Simulation summary

Crystal & Symmetry & System & Functional & Remark & Result \\
\hline
Ta$_{3}$VO$_{10}$ & Amm2, orthorhombic & neutral Ta vacancy defect (Va$_\text{Ta}$) (site 3 of 3), 28-atom supercell & PBE & - & mean radial shift ⟨Δr⟩ of the defect's first neighbours (negative if inward) -0.005 Å; largest displacement magnitude among host-lattice atoms 0.270 Å \\
GaAuS$_{3}$ & Cc, monoclinic & - & PBEsol & doubtful & ρ 5.796 g/cc; ⟨d$_{NN}$⟩ 2.330 Å \\
alpha-strontium disilicide & - & (001) slab, film 8.1 angstroms in thickness & WC & - & surface energy γ 0.99 J m⁻² \\
CoPdSi$_{2}$ & P2$_{1}$, monoclinic & (100) slab, film 9.2 angstroms in thickness & PBE & - & surface energy γ 0.84 J m⁻² \\